r²SCAN run on AlN, interstitial N adjacent to a S substitutional on N, charge 0, atom: N with 1 S at 1.67 Å and 3 Al at 1.80 to 2.10 Å, 1.7 Å from the defect finished: ground-state Bader charge of N = -1.96 e, Δq_Bader(N) relative to the pristine bulk = 0.44 e